crystal & case & functional & remark & electrostatic potential step (vacuum above minus below) [mV] \\
\hline
SnSSe on ZrSe$_{2}$ with the Se plane at the interface (Se-Sn-S upward), midway between AbC AbC and AbC BcA stacking & stacking order: bottom → top, anions: uppercase, in-plane lattices: strained to match & optB86b-vdW & not checked against measurements & -330.7 \\